First-principles data

orthorhombic GeSiO4 (Cmmm), (010) facet, 12.3 Å film | GGA-PBE | electron affinity: 5.97 eV
monoclinic Pb3Sn2S5 (C2/m) | DFT-LDA (remark: doubtful: the k-points may have missed a band edge, or a crossing of bands) | computed gap between filled and empty levels: 0.102 eV